Y2OS2 (P2_1/c, monoclinic) | r²SCAN | square root of the a-axis mean-square displacement of S at 298 K 0.085 Å | r.m.s. amplitude of vibration of sulfur parallel to the b axis at 298 K 0.083 Å | u_rms,∥c(S, 298 K) 0.086 Å
Fe2La2O3S2 (I4/mmm, tetragonal) | r²SCAN | u_rms,∥c(La, 298 K) 0.083 Å | square root of the mean-square displacement (MSD) of La along an axis normal to c at 298 K 0.071 Å | u_rms,∥c(Fe, 298 K) 0.117 Å | square root of the mean-square displacement (MSD) of Fe along an axis normal to c at 298 K 0.089 Å | u_rms,∥c(O, 298 K) 0.132 Å | square root of the mean-square displacement (MSD) of O along an axis normal to c at 298 K 0.075 Å
thallium oxalate (P2_1/c, monoclinic) | r2SCAN+rVV10 | square root of the a-axis mean-square displacement of Tl at 298 K 0.145 Å | r.m.s. amplitude of vibration of thallium parallel to the b axis at 298 K 0.153 Å | u_rms,∥c(Tl, 298 K) 0.157 Å | square root of the a-axis mean-square displacement of C at 298 K 0.146 Å | r.m.s. amplitude of vibration of carbon parallel to the b axis at 298 K 0.129 Å | u_rms,∥c(C, 298 K) 0.130 Å
AlV3C (Cmcm, orthorhombic) | r²SCAN | square root of the a-axis mean-square displacement of V at 298 K 0.059 Å | r.m.s. amplitude of vibration of vanadium parallel to the b axis at 298 K 0.065 Å | u_rms,∥c(V, 298 K) 0.065 Å | square root of the a-axis mean-square displacement of Al at 298 K 0.075 Å | r.m.s. amplitude of vibration of aluminum parallel to the b axis at 298 K 0.068 Å | u_rms,∥c(Al, 298 K) 0.065 Å